Calculated properties

| compound | symmetry | system | functional | remark | substitution energy [eV] |
|---|---|---|---|---|---|
| ZrTe5 | Cmcm | Bi substituting for Zr, 1 in 6 | r²SCAN+D3(BJ) | doubtful | 4.0 |
| Ta$_3$MnSe$_8$ | Imm2, #44 | Bi$_{\mathrm{Se}}$ center (site 4 of 4), sublattice concentration 1/16 | r2SCAN meta-GGA | not the ground state; doubtful: it includes the strain energy of another functional's geometry | 0.8 |
| ScBi$_2$SbTe$_6$ | Pm, #6 | Se$_{\mathrm{Te}}$ center (site 1 of 6), sublattice concentration 1/24 | rVV10 | - | -0.4 |
| WAlO$_4$ | Cmmm, #65 | Sc$_{\mathrm{W}}$ center, sublattice concentration 1/4 | r2SCAN meta-GGA | - | -3.5 |
| L12 VCo$_3$ | - | Zn$_{\mathrm{V}}$ center, sublattice concentration 1/8 | r2SCAN meta-GGA | - | 1.4 |
| Pb$_3$O$_4$ | Pbam, #55 | Na$_{\mathrm{Pb}}$ center (site 1 of 2), sublattice concentration 1/12 | HSE06 hybrid DFT | doubtful: it includes the strain energy of another functional's geometry | 3.5 |
| ZnMnSiO$_5$ | P$\bar{1}$, #2 | Re$_{\mathrm{Mn}}$ center (site 1 of 2), sublattice concentration 1/4 | vdW-DF2 | not the ground state; doubtful: it includes the strain energy of another functional's geometry | 0.9 |
| SnGe | P$\bar{4}$m2, #115 | As$_{\mathrm{Ge}}$ center (next to 2 Ge and 2 Sn), sublattice concentration 1/16 | r²SCAN+rVV10+SOC | doubtful: it includes the strain energy of another functional's geometry | 0.2 |
| YSc$_3$Cu$_4$ | P4/mmm, #123 | Nb$_{\mathrm{Sc}}$ center (site 3 of 3), sublattice concentration 1/12 | DFT (PBEsol) | - | 1.2 |
| B11 TiAu | P4/nmm, #129 | Mo$_{\mathrm{Au}}$ center, sublattice concentration 1/16 | HSE06 hybrid DFT | - | 2.0 |
| Sc5Si2Sb | Fmmm | Zr substituting for Sc (4-fold site), 1 in 20 | HSE06 hybrid DFT | - | 0.0 |
| rock-salt ScSe | Fm-3m | Al substituting for Sc, 1 in 16 | TM | doubtful: it includes the strain energy of another functional's geometry | 2.5 |
| Cs$_2$K$_2$ZnSb$_2$ | R$\bar{3}$m, #166 | Ge$_{\mathrm{Sb}}$ center, sublattice concentration 1/8 | r2SCAN meta-GGA | - | 2.1 |
| filled β-Mn-type Mo$_3$Ni$_2$N | - | O$_{\mathrm{N}}$ center, sublattice concentration 1/4 | DFT (PBEsol) | - | -0.6 |
| PdAl | P213 | Ir substituting for Al, 1 in 16 | DFT-LDA | doubtful: it includes the strain energy of another functional's geometry | 2.9 |
| Ga$_2$S$_2$Te | I4$_1$md, #109 | Be$_{\mathrm{Ga}}$ center, sublattice concentration 1/16 | r²SCAN+D3(BJ) | doubtful: it includes the strain energy of another functional's geometry | 0.8 |
| PtTeSe4 | C2/m | Sb substituting for Se (2-fold site), 1 in 24 | optB88-vdW | doubtful: it includes the strain energy of another functional's geometry | -0.1 |
| RuSeTe | P2$_1$/c, #14 | P$_{\mathrm{Te}}$ center, sublattice concentration 1/8 | HSE06 hybrid DFT | doubtful: it includes the strain energy of another functional's geometry | 0.9 |
| Sc$_2$RuAgC | P4/mmm, #123 | B$_{\mathrm{C}}$ center, sublattice concentration 1/6 | r2SCAN meta-GGA | - | 1.0 |
| Ni$_2$SnSb | Pmmn, #59 | Cd$_{\mathrm{Sb}}$ center, sublattice concentration 1/8 | r²SCAN+SOC | doubtful: it includes the strain energy of another functional's geometry | 0.7 |
| MoN | P6$_3$/mmc, #194 | Ga$_{\mathrm{Mo}}$ center (site 1 of 2), sublattice concentration 1/16 | r2SCAN meta-GGA | - | 2.1 |
| Y$_2$Au$_3$Al$_4$Sn | C222, #21 | Zn$_{\mathrm{Al}}$ center (site 1 of 3), sublattice concentration 1/12 | HSE06 hybrid DFT | doubtful: it includes the strain energy of another functional's geometry | 0.7 |
| Co$_3$NiSi$_8$ | P4/mmm, #123 | Fe$_{\mathrm{Co}}$ center (site 1 of 2), sublattice concentration 1/12 | r²SCAN+rVV10 | - | 0.9 |
| CdHg$_2$S$_2$Se | C2, #5 | Cl$_{\mathrm{Se}}$ center, sublattice concentration 1/4 | HSE06+D3(BJ) | doubtful: it includes the strain energy of another functional's geometry | 0.5 |
| rocksalt InAs | - | Ge$_{\mathrm{In}}$ center, sublattice concentration 1/16 | PET-OMAD-S (machine-learned potential) | - | 0.3 |
| Zr2InAl | P4/mmm | Zn substituting for Al, 1 in 8 | r²SCAN+SOC | - | 0.5 |
| SnGe6Se3Te4 | Cm | In substituting for Sn, 1 in 4 | SevenNet-l3i5 (machine-learned potential) | - | 0.0 |
| TiTaN | P3m1 | P substituting for N, 1 in 9 | r2SCAN meta-GGA | - | 3.4 |
| bridgmanite (MgSiO$_3$) | Pnma, #62 | Pb$_{\mathrm{Mg}}$ center, sublattice concentration 1/8 | DFT-LDA | doubtful: it includes the strain energy of another functional's geometry | 6.7 |
| SrMgH$_4$ | Cmc2$_1$, #36 | Sc$_{\mathrm{Sr}}$ center, sublattice concentration 1/8 | SevenNet-0 (machine-learned potential) | - | 0.6 |
| La$_2$Au$_3$AgAl$_4$ | C222, #21 | Sn$_{\mathrm{Al}}$ center (site 2 of 3), sublattice concentration 1/12 | PET-OMat-S (machine-learned potential) | - | 0.3 |
| In$_4$Se$_3$S | - | Cl$_{\mathrm{Se}}$ center (site 3 of 3) in a sheet, sublattice concentration 1/12 | DFT-LDA | doubtful: it includes the strain energy of another functional's geometry | 0.2 |